Task: estimate the a learned potential, at 300 K with vibrations, on a structure that the potential relaxed and DFT didn't result for YSn in P63/mmc, hexagonal.
Answer: MLIP atomic volume at 300 K with phonon contributions 29.73 Å3/atom

Q: What does r2SCAN give for B2 PdAl in Pm-3m?
A: The mass per unit volume is 7.81 g/cm3, the energy relative to competing phases is 35 meV atom⁻¹, the cohesive energy is 4.74 eV/atom and the D(E_F) is 0.29 per eV per atom.
In the lab, it shows a density of 7.812 g/cm³ (cubic, phase stable above 1128 K, X-ray).